Computed values

Compound & Symmetry & Functional & Refractive-index anisotropy Δn at 589 nm (when below the direct energy gap) & sub-direct-gap refractive index n(589 nm) \\
\hline
B₂S₃ & P6₃/m, no. 176 & r2SCAN+rVV10 with independent particles and HSE06's gap, at 589 nm & 0.767 & 2.34 \\
Ba₃Ge₂O₄Te₃ & R3m, no. 160 & r2SCAN with independent particles and HSE06's gap, at 589 nm & 0.365 & 2.32 \\
F₃Sn & I4/mmm, no. 139 & r2SCAN with independent particles and HSE06's gap, at 589 nm & 0.218 & 1.72 \\
Sb4O5 & I-4m2 & r2SCAN with independent particles and HSE06's gap, at 589 nm & 0.012 & 2.27 \\